DFT results

compound	space group	system	functional	remark	result
Ag$_2$CuAsO$_4$	P1	hole carriers	r²SCAN+SOC	The undoped crystal's own electrons and holes change the coefficient by 10 μV/K or more up to 10¹⁸ per cm³ at 300 K, up to 10²⁰ at 600 K and up to 10²¹ at 900 K, and the second set's often at heavier doping and lower temperature too. Those values, of which some even have their sign reversed, hang on the gap, and on giving electrons and holes the same relaxation time. r2SCAN usually makes a gap too narrow. HSE06 gives these bands a gap of 1.07 eV	Seebeck coefficient at 600 K (doping 1e+18 per cm³) -209 μV/K; Seebeck coefficient at 600 K (doping 1e+19 per cm³) -132 μV/K; Seebeck coefficient at 600 K (doping 1e+20 per cm³) 295 μV/K; Seebeck coefficient at 600 K (doping 1e+21 per cm³) 182 μV/K
zinc hafnium nitride (ZnHfN$_2$)	P3m1	hole carriers	r²SCAN+SOC	-	Seebeck coefficient at 600 K (doping 1e+18 per cm³) 604 μV/K; Seebeck coefficient at 600 K (doping 1e+19 per cm³) 408 μV/K; Seebeck coefficient at 600 K (doping 1e+20 per cm³) 225 μV/K; Seebeck coefficient at 600 K (doping 1e+21 per cm³) 101 μV/K
6R-CaGe$_2$	R-3m	hole carriers	r²SCAN+SOC	The undoped crystal's own electrons and holes change the coefficient by 10 μV/K or more up to 10²⁰ per cm³ at 300 K, up to 10²⁰ at 600 K and up to 10²⁰ at 900 K, and the second set's often at heavier doping and lower temperature too. Those values, of which some even have their sign reversed, hang on the overlap, and on giving electrons and holes the same relaxation time. r2SCAN can close a real gap. HSE06 gives these bands no gap	Seebeck coefficient at 600 K (doping 1e+18 per cm³) -65 μV/K; Seebeck coefficient at 600 K (doping 1e+19 per cm³) -64 μV/K; Seebeck coefficient at 600 K (doping 1e+20 per cm³) -55 μV/K; Seebeck coefficient at 600 K (doping 1e+21 per cm³) 21 μV/K
Ba4Bi2O	I4mm	holes	HSE06+SOC	-	Seebeck coefficient at 600 K (doping 1e+18 per cm³) 414 μV/K; Seebeck coefficient at 600 K (doping 1e+19 per cm³) 234 μV/K; Seebeck coefficient at 600 K (doping 1e+20 per cm³) 78 μV/K
AlPO$_4$	I-4	hole carriers	HSE06+SOC	The holes are so heavy that they may hop rather than move in bands, which the calculation assumes	Seebeck coefficient at 600 K (doping 1e+18 per cm³) 864 μV/K; Seebeck coefficient at 600 K (doping 1e+19 per cm³) 665 μV/K; Seebeck coefficient at 600 K (doping 1e+20 per cm³) 467 μV/K; Seebeck coefficient at 600 K (doping 1e+21 per cm³) 273 μV/K
ErZnAsO	P4/nmm	electron carriers	r²SCAN+SOC	-	Seebeck coefficient at 600 K (doping 1e+18 per cm³) -722 μV/K; Seebeck coefficient at 600 K (doping 1e+19 per cm³) -524 μV/K; Seebeck coefficient at 600 K (doping 1e+20 per cm³) -328 μV/K; Seebeck coefficient at 600 K (doping 1e+21 per cm³) -152 μV/K
Ca4Sb2Te	I-42d	electrons	HSE06+SOC	-	Seebeck coefficient at 600 K (doping 1e+18 per cm³) -749 μV/K; Seebeck coefficient at 600 K (doping 1e+19 per cm³) -551 μV/K; Seebeck coefficient at 600 K (doping 1e+20 per cm³) -353 μV/K; Seebeck coefficient at 600 K (doping 1e+21 per cm³) -163 μV/K
Ca4MgS5	Immm	holes	r²SCAN+SOC	-	Seebeck coefficient at 600 K (doping 1e+18 per cm³) 646 μV/K; Seebeck coefficient at 600 K (doping 1e+19 per cm³) 449 μV/K; Seebeck coefficient at 600 K (doping 1e+20 per cm³) 259 μV/K; Seebeck coefficient at 600 K (doping 1e+21 per cm³) 102 μV/K